PBEsol run on (11-20) LiNbO3-type TaLiO₃ surface, 7.7 Å film finished: mean nearest-neighbour (NN) spacing = 1.904 Å, film thickness measured between the outermost atomic centers = 7.612 Å, smallest interatomic separation = 1.794 Å
PBE run on (110) NiCoGeSi surface (space group Pmm2), 6.8 Å film finished: mean nearest-neighbour (NN) spacing = 2.336 Å, film thickness measured between the outermost atomic centers = 4.760 Å, smallest interatomic separation = 2.224 Å
PBEsol run on (11-20) SnPb₄Se₅ surface (space group R-3m), 6.4 Å film finished: mean nearest-neighbour (NN) spacing = 2.811 Å, film thickness measured between the outermost atomic centers = 4.276 Å, smallest interatomic separation = 2.665 Å
r2SCAN run on (010) ordered In₀.₇₅Ga₀.₂₅P surface (space group Cm), 6.1 Å film finished: mean nearest-neighbour (NN) spacing = 2.443 Å, film thickness measured between the outermost atomic centers = 4.642 Å, smallest interatomic separation = 2.319 Å
PBEsol run on PdNiGeSi (space group P21/m), (001) surface, 18.0 Å film finished: mean nearest-neighbour (NN) spacing = 2.344 Å, film thickness measured between the outermost atomic centers = 16.93 Å, smallest interatomic separation = 2.254 Å
r2SCAN run on vacancy-ordered double perovskite Cs2PtBr6 (space group Fm-3m), (110) surface, 15.0 Å film finished: mean nearest-neighbour (NN) spacing = 2.771 Å, film thickness measured between the outermost atomic centers = 14.88 Å, smallest interatomic separation = 2.480 Å
PBEsol run on (11-20) ordered AlP₀.₅As₀.₅ surface (space group P3m1), 9.8 Å film finished: mean nearest-neighbour (NN) spacing = 2.369 Å, film thickness measured between the outermost atomic centers = 8.453 Å, smallest interatomic separation = 2.307 Å
PBE+D3(BJ) run on ordered SnSe₀.₇₅S₁.₂₅ (space group Cm), 2D sheet, 2 layers finished: mean nearest-neighbour (NN) spacing = 2.622 Å, thickness between the outermost atoms = 9.204 Å, average spacing between neighboring layers = 5.936 Å
PBE run on Cd5S3Se2 (space group R3m), (11-20) surface, 8.5 Å film finished: mean nearest-neighbour (NN) spacing = 2.548 Å, film thickness measured between the outermost atomic centers = 7.111 Å, smallest interatomic separation = 2.493 Å
PBEsol run on (11-20) WZ AlAs surface, 4.0 Å film finished: mean nearest-neighbour (NN) spacing = 2.405 Å, film thickness measured between the outermost atomic centers = 2.455 Å, smallest interatomic separation = 2.405 Å
PBE+D3(BJ) run on HfSeTe (space group P3m1), 2D sheet, 2 layers finished: mean nearest-neighbour (NN) spacing = 2.735 Å, thickness between the outermost atoms = 9.769 Å, average spacing between neighboring layers = 6.394 Å
r2SCAN run on (111) Th₃Na surface (space group Pm-3m), 5.7 Å film finished: mean nearest-neighbour (NN) spacing = 3.364 Å, smallest interatomic separation = 3.266 Å
PBE run on MgCdSe2 (space group P63mc), (10-10) surface, 11.2 Å film finished: mean nearest-neighbour (NN) spacing = 2.562 Å, film thickness measured between the outermost atomic centers = 10.75 Å, smallest interatomic separation = 2.445 Å
PBEsol run on (100) Cu2Sb-type AlMnGe surface (space group P4/nmm), 3.8 Å film finished: mean nearest-neighbour (NN) spacing = 2.490 Å, film thickness measured between the outermost atomic centers = 2.641 Å, smallest interatomic separation = 2.485 Å
PBE run on CuO (space group P42/mmc), (101) surface, 10.3 Å film finished: mean nearest-neighbour (NN) spacing = 1.901 Å, film thickness measured between the outermost atomic centers = 8.743 Å, smallest interatomic separation = 1.845 Å
PBE run on Ru2CoCuAl2 (space group Cmmm), (100) surface, 4.1 Å film finished: mean nearest-neighbour (NN) spacing = 2.501 Å, film thickness measured between the outermost atomic centers = 3.013 Å, smallest interatomic separation = 2.466 Å
PBEsol run on (11-20) GaScMgO₄ surface (space group R3m), 8.2 Å film finished: mean nearest-neighbour (NN) spacing = 1.934 Å, film thickness measured between the outermost atomic centers = 6.942 Å, smallest interatomic separation = 1.833 Å
PBEsol run on (11-20) HfBaO₂ surface (space group R3m), 3.7 Å film finished: mean nearest-neighbour (NN) spacing = 2.192 Å, film thickness measured between the outermost atomic centers = 2.413 Å, smallest interatomic separation = 2.048 Å
PBEsol run on (11-20) InN surface, 5.3 Å film finished: mean nearest-neighbour (NN) spacing = 2.087 Å, film thickness measured between the outermost atomic centers = 3.625 Å, smallest interatomic separation = 2.060 Å
PBE run on (101) InKTe₂ surface (space group I4/mcm), 8.5 Å film finished: mean nearest-neighbour (NN) spacing = 2.966 Å, film thickness measured between the outermost atomic centers = 6.929 Å, smallest interatomic separation = 2.652 Å
PBEsol run on (001) S-Al₂CuMg surface, 7.1 Å film finished: mean nearest-neighbour (NN) spacing = 2.504 Å, film thickness measured between the outermost atomic centers = 6.094 Å, smallest interatomic separation = 2.441 Å
PBEsol run on Ta2NbC3 (space group C2/m), (100) surface, 6.7 Å film finished: mean nearest-neighbour (NN) spacing = 2.144 Å, film thickness measured between the outermost atomic centers = 4.585 Å, smallest interatomic separation = 2.073 Å
PBEsol run on (010) ordered Ga₀.₅Al₀.₅N surface (space group Pmc2₁), 5.4 Å film finished: mean nearest-neighbour (NN) spacing = 1.832 Å, film thickness measured between the outermost atomic centers = 3.498 Å, smallest interatomic separation = 1.815 Å
PBE run on (11-20) AlInScN₃ surface (space group P3m1), 6.3 Å film finished: mean nearest-neighbour (NN) spacing = 2.013 Å, film thickness measured between the outermost atomic centers = 4.989 Å, smallest interatomic separation = 1.866 Å
PBEsol run on ZrN, (10-10) film, about 8 Å thick, with C for the outermost N finished: mean nearest-neighbour (NN) spacing = 2.252 Å, thickness between the outermost atoms = 6.939 Å, distance from a substituted site to the nearest host atom in the film = 2.202 Å
PBE run on (001) rutile HfO₂ surface (space group P4₂/mnm), 4.8 Å film finished: mean nearest-neighbour (NN) spacing = 2.006 Å, film thickness measured between the outermost atomic centers = 3.104 Å, smallest interatomic separation = 1.987 Å
PBEsol run on (001) Pd surface, 3.9 Å film finished: mean nearest-neighbour (NN) spacing = 2.696 Å, film thickness measured between the outermost atomic centers = 1.873 Å, smallest interatomic separation = 2.696 Å
r2SCAN run on (11-20) hexagonal Ag₂O surface, 6.2 Å film finished: mean nearest-neighbour (NN) spacing = 2.234 Å, film thickness measured between the outermost atomic centers = 4.683 Å, smallest interatomic separation = 2.220 Å
PBE run on (11-20) InScYN₃ surface (space group P3m1), 5.0 Å film finished: mean nearest-neighbour (NN) spacing = 2.142 Å, film thickness measured between the outermost atomic centers = 3.446 Å, smallest interatomic separation = 2.028 Å
PBEsol run on (010) Ta₂O₅ surface (space group Pmmn), 19.5 Å film finished: mean nearest-neighbour (NN) spacing = 1.932 Å, film thickness measured between the outermost atomic centers = 17.52 Å, smallest interatomic separation = 1.880 Å
PBEsol run on (100) WTa surface (space group Cmmm), 11.2 Å film finished: mean nearest-neighbour (NN) spacing = 2.696 Å, film thickness measured between the outermost atomic centers = 9.497 Å, smallest interatomic separation = 2.624 Å
PBEsol run on (11-20) CoAgO₂ surface (space group R-3m), 8.5 Å film finished: mean nearest-neighbour (NN) spacing = 1.909 Å, film thickness measured between the outermost atomic centers = 7.028 Å, smallest interatomic separation = 1.822 Å